Computed values

Formula & Case & Functional & Remark & Rigid-band EF − E_CBM of the pure host at equal electron concentration [eV] & N(EF) of the undoped host with rigid bands filled to the same electron concentration [per eV per cm³] \\
\hline
cubic SiC (3C, F-43m) with 3.7% of the carbon atoms replaced by nitrogen (1.8×10²¹ cm⁻³) & without spin-orbit coupling, periodic arrangement of neutral dopant atoms, undoped bulk r2SCAN cell dimensions & LAK on r2SCAN geometries & not checked against measurements & 0.694 & 4.4e+21 \\